{"compound": "monoclinic Cu2CaRb2Cl6", "space_group": "No. 12", "method": "r2SCAN+rVV10", "shortest Cu–Cl distance [Å]": 2.22, "shortest Ca–Cl distance [Å]": 2.70, "shortest Rb–Cl distance [Å]": 3.28}
{"compound": "tetragonal AuFe2La5", "space_group": "No. 140", "method": "DFT-r2SCAN", "first-neighbor distance r(Fe–Fe) [Å]": 2.30, "shortest La–Fe distance [Å]": 3.07, "shortest La–Au distance [Å]": 3.26}
{"compound": "La2SbO2", "space_group": "I4/mmm", "method": "DFT-r2SCAN", "shortest La–O distance [Å]": 2.37, "shortest La–Sb distance [Å]": 3.67}
{"compound": "orthorhombic Ti4BC2", "space_group": "No. 63", "method": "DFT-r2SCAN", "shortest Ti–C distance [Å]": 2.09, "shortest Ti–B distance [Å]": 2.24}
{"compound": "rhombohedral VRb3Cs3Br8", "space_group": "No. 166", "method": "r2SCAN+U+rVV10", "shortest V–Br distance [Å]": 2.72, "shortest Rb–Br distance [Å]": 3.36, "shortest Cs–Br distance [Å]": 3.53}
{"compound": "cubic TlLu3C", "space_group": "No. 221", "method": "DFT-r2SCAN", "shortest Lu–C distance [Å]": 2.37, "shortest Lu–Tl distance [Å]": 3.36}
{"compound": "triclinic C13H13BrN2O3", "space_group": "No. 2", "method": "r2SCAN+rVV10", "shortest H–N distance [Å]": 1.02, "shortest C–H distance [Å]": 1.08, "shortest C–O distance [Å]": 1.22, "shortest C–N distance [Å]": 1.33, "first-neighbor distance r(C–C) [Å]": 1.39, "shortest C–Br distance [Å]": 1.91}
{"compound": "tetragonal W4VSi10", "space_group": "No. 139", "method": "DFT-r2SCAN", "first-neighbor distance r(Si–Si) [Å]": 2.47, "shortest V–Si distance [Å]": 2.54, "shortest W–Si distance [Å]": 2.59}
{"compound": "triclinic C14H6Cl2CuN2O8", "space_group": "No. 2", "method": "r2SCAN+rVV10", "shortest C–H distance [Å]": 1.08, "shortest O–N distance [Å]": 1.22, "shortest C–O distance [Å]": 1.25, "first-neighbor distance r(C–C) [Å]": 1.38, "shortest C–Cl distance [Å]": 1.72, "shortest Cu–O distance [Å]": 1.94}
{"compound": "triclinic NiCoZr2", "space_group": "No. 2", "method": "DFT-r2SCAN", "shortest Co–Ni distance [Å]": 2.55, "shortest Zr–Co distance [Å]": 2.56, "shortest Zr–Ni distance [Å]": 2.59}
{"compound": "orthorhombic Cu3Pd2La3", "space_group": "No. 63", "method": "DFT-r2SCAN", "first-neighbor distance r(Cu–Cu) [Å]": 2.42, "shortest Pd–Cu distance [Å]": 2.57, "shortest La–Pd distance [Å]": 3.03}
{"compound": "Pd9InSn2", "space_group": "P4/mmm", "method": "DFT-r2SCAN", "shortest Pd–Sn distance [Å]": 2.81, "first-neighbor distance r(Pd–Pd) [Å]": 2.82, "shortest Pd–In distance [Å]": 2.83}
{"compound": "tetragonal ZnPd2Ta", "space_group": "No. 123", "method": "DFT-r2SCAN", "shortest Pd–Zn distance [Å]": 2.65, "shortest Ta–Pd distance [Å]": 2.82}
{"compound": "CaIn6Sn2", "space_group": "P-3m1", "method": "DFT-r2SCAN", "first-neighbor distance r(In–In) [Å]": 3.02, "shortest In–Sn distance [Å]": 3.02, "shortest Ca–In distance [Å]": 3.29}
{"compound": "rhombohedral CrV12", "space_group": "No. 166", "method": "DFT-r2SCAN", "first-neighbor distance r(V–V) [Å]": 2.27, "shortest V–Cr distance [Å]": 2.39}
{"compound": "rhombohedral Zn2Ni5Ce2", "space_group": "No. 166", "method": "DFT-r2SCAN", "first-neighbor distance r(Ni–Ni) [Å]": 2.46, "first-neighbor distance r(Zn–Zn) [Å]": 2.50, "shortest Ni–Zn distance [Å]": 2.53, "shortest Ce–Ni distance [Å]": 2.82}
{"compound": "ZrAuZnGa", "space_group": "Pmmm", "method": "DFT-r2SCAN", "shortest Au–Zn distance [Å]": 2.85, "shortest Zr–Ga distance [Å]": 2.85}
{"compound": "monoclinic Bi3Se3S", "space_group": "No. 11", "method": "r2SCAN+rVV10", "shortest Bi–Se distance [Å]": 2.69, "shortest Bi–S distance [Å]": 2.85}
{"compound": "triclinic ordered NiGe0.125Si0.875", "space_group": "No. 2", "method": "DFT-r2SCAN", "shortest Ni–Si distance [Å]": 2.25, "shortest Ni–Ge distance [Å]": 2.32}
{"compound": "Gd5Si3C", "space_group": "P63/mcm", "method": "DFT-r2SCAN", "shortest Gd–C distance [Å]": 2.50, "shortest Gd–Si distance [Å]": 3.05}
{"compound": "Ba3Mn2ScO9", "space_group": "P-3m1", "method": "r2SCAN+U", "shortest Mn–O distance [Å]": 1.87, "shortest Sc–O distance [Å]": 2.11, "shortest Ba–O distance [Å]": 2.80}
{"compound": "monoclinic (H3O)2C2O2N8", "space_group": "No. 12", "method": "r2SCAN+rVV10", "shortest H–O distance [Å]": 1.01, "shortest O–N distance [Å]": 1.29, "first-neighbor distance r(N–N) [Å]": 1.30, "shortest C–N distance [Å]": 1.34}
{"compound": "triclinic C14H22Cu3O16S2", "space_group": "No. 2", "method": "r2SCAN+rVV10", "shortest H–O distance [Å]": 0.97, "shortest H–C distance [Å]": 1.08, "shortest C–O distance [Å]": 1.26, "first-neighbor distance r(C–C) [Å]": 1.37, "shortest O–S distance [Å]": 1.45, "shortest Cu–O distance [Å]": 1.93}
{"compound": "monoclinic Zr4CSe5", "space_group": "No. 12", "method": "DFT-r2SCAN", "shortest Zr–C distance [Å]": 2.34, "shortest Zr–Se distance [Å]": 2.64}